Sn5(BF4)F9 (P2_1/c, #14) was studied in r²SCAN+rVV10, where its density of states effective mass of holes equals 13 m₀, its valence-band effective DOS at 300 K equals 1.2e+21 cm^-3 and its energy separation ΔE to the next valence band equals 0.00 eV. Co2Ni5Ir (Immm, #71) was studied in r²SCAN, where its C_abs/V of a small sphere in water (400–700 nm) equals 11 μm²/μm³ and its C_abs/V of a small sphere in water (700–1350 nm) equals 3.1 μm²/μm³. NiRhO4 (Cmmm, #65) was studied in r²SCAN, where its average spin moment per Ni atom including induced moments equals 0.84 μB and its average spin moment per Rh atom including induced moments equals 1.08 μB. Li3CuF7 (Cm, #8) was studied in r²SCAN, where its E_form equals -2.30 eV atom⁻¹. Within r²SCAN, La2Rh2Zn3 (C2/m) is found to have an electric field gradient V_zz at La of -5.95 ×10²¹ V/m², a η_Q(La) of 0.24, a La quadrupolar coupling magnitude of 29.7 MHz, a highest La NQR frequency of 6.32 MHz, an electric field gradient V_zz at Rh of 16.1 ×10²¹ V/m² and a η_Q(Rh) of 0.67. Within r²SCAN, LiLa2ReO6 (P21/c) is found to have an energy separation to the next valence band of the same spin of 0.00 eV. Within r²SCAN+U, NaCu2UCl8 (P-1, #2) is found to have a closest Cu–Cl contact distance of 2.24 Å, a closest U–Cl contact distance of 2.58 Å and a closest Na–Cl contact distance of 2.78 Å. SrGe3S4 (Pm, #6) was studied in r²SCAN shifted to the HSE06 gap, where its theoretical onset energy in excess of the band gap E_g equals 0.03 eV, its direct absorption onset at α = 10 μm⁻¹ equals 2.11 eV, its direct optical absorption coefficient α at λ = 589 nm equals 10 per μm and its ideal solar conversion efficiency of a 0.5 micron thick PV cell without phonon-assisted absorption equals 31.3 %. CePdCd (P-62m, #189) was studied in r²SCAN, where its Ce 5d contribution to N(E_F) in states per eV per Ce atom equals 1.13, its Ce 4f contribution to N(E_F) in states per eV per Ce atom equals 0.72, its Pd 4d contribution to N(E_F) in states per eV per Pd atom equals 0.11 and its Cd 4d contribution to N(E_F) in states per eV per Cd atom equals 0.009. Within r²SCAN, La2Ni4CuP3 (P-4m2, #115) is found to have an average interband ε₂ between 800 and 2500 nm of 28. SrCoZnP (P4/nmm, #129) was studied in r²SCAN+rVV10, where its modulus of rigidity equals 18.4 GPa, its Young's modulus (Y) equals 50.0 GPa, its Poisson coefficient equals 0.36, its ρ_calc equals 5.11 g/cm3, its K equals 58.6 GPa and its Ranganathan–Ostoja-Starzewski anisotropy index equals 6.9. Within r²SCAN+rVV10, Cs2AgNpI6 (P-3m1, #164) is found to have a J_s of 0.11 T. Y2NbPt9 (P4/mmm, #123) was studied in r²SCAN, where its average interband ε₂ between 800 and 2500 nm equals 22. Within r²SCAN+rVV10, Na2PbGeBr6 (R3, #146) is found to have an electron effective mass for density of states calculations of 3.3 m₀, a conduction-band effective DOS at 300 K of 1.5e+20 cm^-3, an energy separation to the next conduction band of 0.00 eV, an effective mass of holes of 0.51 m₀, a density of states effective mass of holes of 0.48 m₀ and a valence-band effective DOS at 300 K of 8.5e+18 cm^-3. Within r²SCAN+rVV10 shifted to the HSE06 gap, PuI3 (Cmcm) is found to have an index of refraction along a at a wavelength of 589 nm of 2.74, a refractive index for 589 nm light polarised parallel to the b-axis of 2.37 and an index of refraction along c at a wavelength of 589 nm of 2.70. Within r²SCAN, Co2NiGe (P4/mmm, #123) is found to have a largest sphere-integrated spin magnetisation of 1.66 μB and an energy of the lowest competing magnetic order relative to the lowest altermagnetic order of -335 meV per magnetic atom. Pu2H3Se (P63/mmc) was studied in r²SCAN, where its Fermi-level DOS including spin-orbit effects equals 0.74 per eV per atom. Within r²SCAN, YGaAl2 (Cmcm, #63) is found to have a closest Ga–Al contact distance of 2.67 Å and a closest Y–Ga contact distance of 2.98 Å. Within r²SCAN, Sc3Hf2Zr3 (Immm) is found to have an unscreened Drude plasma energy of 3.49 eV, a minimum unscreened ħω_p over polarizations of 3.04 eV, a lowest plasmon energy of 15.50 eV, a localized surface plasmon resonance quality factor −ε_1/ε_2 at 633 nm of 0.46, a solar absorptance of an opaque sample of 38 % and a T_vis of a 10 nm film of 32 %. Within r²SCAN+rVV10, Sr8AsN4 (C2/m, #12) is found to have a magnetic moment per atom of 0.05 μB per atom. Ag3Fe2Br8 (C2/m) was studied in r²SCAN+U+rVV10, where its Ag 4d PDOS per atom integrated over occupied states equals 9.9, its occupied Ag 4d band center relative to the valence band maximum equals -2.50 eV, its Fe 3d PDOS per atom integrated over occupied states equals 6.2, its occupied Fe 3d band center relative to the valence band maximum equals -4.68 eV, its Br 4p PDOS per atom integrated over occupied states equals 5.5 and its occupied Br 4p band center relative to the valence band maximum equals -2.55 eV. Within r²SCAN, Ti2Sn (I4/mmm, #139) is found to have a R(450 nm) of 48 %, a R(550 nm) of 51 %, a R(633 nm) of 53 % and a R(650 nm) of 54 %. BaAgScSeS2 (Cmcm, #63) was studied in r²SCAN, where its E_form equals -1.69 eV atom⁻¹. Within r²SCAN, Pd2Pt12B5 (C2/m) is found to have an avg. Bader vol. (Pd) of 15.2 Å³, an avg. Bader vol. (Pt) of 16.8 Å³ and an avg. Bader vol. (B) of 5.7 Å³.